Simulation summary

[optB86b-vdW on r²SCAN geometries] Ti2N in P42/mnm, dissolved Zr, rich limits set by the pure elements or spontaneous vacancies, ignoring other compounds (remark: the same calculation in r2SCAN missed its lab check): equilibrium activation energy for diffusion by the Ti vacancy mechanism, relative to its most stable site (Ti-rich limit) = 6.06 eV, Q (V_Ti mechanism, equilibrium, N-rich, from the most stable site) = 3.89 eV
[DFT (r2SCAN)] amorphous In-Ga-Zn oxide (In:Ga:Zn = 2:3:1), In atom (bonded to 5 O; 3.27 Å from the defect) at an O vacancy holding two H (charge +2; as one H on metal and a hydroxyl; the missing O was bonded to 2 In and 1 Ga; nearest metals Ga at 1.8 Å, In at 2.1 Å, In at 2.5 Å, Ga at 2.9 Å and Zn at 3.1 Å) (remark: such values missed their lab check, which had only other elements; a learned potential made the glass): C_Q (e²qQ/h) of ¹¹⁵In = 283 MHz, asymmetry parameter of the nuclear quadrupole interaction = 0.25
[ωB97M-V//ωB97X-D3(BJ)] gas-phase ion-pair formation e⁻ + PtCpMe3 → PtCpMe2⁺ + CH3⁻ + e⁻ (remark: not checked against measurements): thermodynamic threshold energy at 0 K = 9.15 eV
[ωB97M-V/SMD//B3LYP-D4] the aqueous cleavage of the Si-C bond of SiF3-C2H5 (a cluster model of a low-k film, as made or after a plasma) by water, 3 further explicit waters, in pure water, an alternative to the lowest path found, associative path (remark: this method missed its lab check): maximum Gibbs energy rise from the reactants or any minimum to a later transition state at 25 °C = 148.5 kJ/mol
[r²SCAN+rVV10] hydroxylated In2O3 (bixbyite) (111), 3.4 bridging OH/nm^2, reaction O-H* + Sn(tBu)(NMe2)3 → O-Sn(tBu)(NMe2)2* + HNMe2 (first ligand exchange), 1.78 nm² cell: Sn-O bond length of the newly formed bond in the product = 2.02 Å
[transition-state theory with Eckart tunneling on PW6B95-D3(BJ)//ωB97X-D3(BJ)] the gas-phase protolysis IrF5I + HI → IrF4I2 + HF (remark: the same calculation in ωB97M-V missed its lab check on rates; overstated, as the saddle lies below the reactants; another path may be far faster; strong spin-orbit coupling is left out): log10(k∞/cm³ molecule⁻¹ s⁻¹) at 100 °C = -12.6, log10(k∞/cm³ molecule⁻¹ s⁻¹) at 200 °C = -12.7, log10(k∞/cm³ molecule⁻¹ s⁻¹) at 300 °C = -12.6, log10(k∞/cm³ molecule⁻¹ s⁻¹) at 400 °C = -12.6
[r²SCAN on HSE06 geometries] cubic Y2O3 in No. 206, pair made of Zr replacing Y and F replacing O, charge -1, spin 1/2, on the Y site with 6 O at a mean 2.28 Å, about C1 symmetry, nucleus: Y with 6 O at 2.24 to 2.38 Å, 3.71 Å from the atom with the most spin: Voronoi atomic spin population ρ = 0.130 electrons
[r²SCAN+rVV10] wurtzite-type GaN with zinc substituted on 16.7% and titanium on 16.7% of the cation sites, (0001) film at 0% biaxial strain, one quasi-random Ga32Zn8Ti8N48 cell, uniform polarization reversal through the layered hexagonal structure (remark: not checked against measurements): polarization switching barrier = 409.2 meV per formula unit, energy difference between the reversed and initial states at fixed dopant positions = -0.3 meV per formula unit, Ps = ΔP/2 along the c axis = 130.1 μC/cm²
[HSE06 on r²SCAN geometries] a-InZnO (In:Zn = 1:2), Zn atom (bonded to 5 O at 1.98 to 2.14 Å), defect-free, quenched sample 6 (remark: such values missed their lab check; a learned potential made the glass): electric quadrupole interaction constant C_Q(⁶⁷Zn) = 11.2 MHz
[r²SCAN+rVV10] α-cristobalite SiO2(101) slab with 4.9 single Si–OH groups per square nanometer of surface, reaction O-AlH2(NEtMe2)* + H2O → O-AlH(OH)(NEtMe2)* + H2 (co-reactant's ligand exchange; following O-H* + AlH3(NEtMe2) → O-AlH2(NEtMe2)* + H2; the grafted Al is bonded to one O of the surface), 1.63 nm² cell: saddle-point distance R(Al···O) of the bond formed in the reaction = 1.89 Å, saddle-point distance R(H···O) of the bond formed in the reaction = 1.57 Å, H–H separation in the transition state (bond formed in the reaction) = 0.88 Å, transition-state O-H bond length, shorter of the two bonds broken = 1.02 Å, interatomic O-H distance at the TS for the longer of two bonds that break = 1.38 Å, saddle-point distance R(Al···H) of the bond broken in the reaction = 1.86 Å
[DFT (r2SCAN)] Ta2N in No. 162, dissolved In, rich limits set by the pure elements or spontaneous vacancies, ignoring other compounds (remark: not checked against measurements): activation energy for interstitial diffusion at equilibrium under Ta-rich conditions, referenced to the most stable site = 7.53 eV, activation energy for interstitial diffusion at equilibrium under N-rich conditions, referenced to the most stable site = 9.08 eV
[harmonic transition-state theory on optB88-vdW//rev-vdW-DF2] the reaction Al(Me-amd)I2* → AlI2* + Me-amd* on Al-terminated Ni2Al3(10-11), Me-amd: N,N'-dimethylacetamidinate (remark: the same calculation in rev-vdW-DF2 missed its lab check on barriers; only an estimate, as no saddle converged): 300 °C reverse rate constant per site at unit coverages, log10(k/s⁻¹) = 1.6, log10 of the reactive uptake coefficient per gas-surface collision at T = 300 °C = 0.0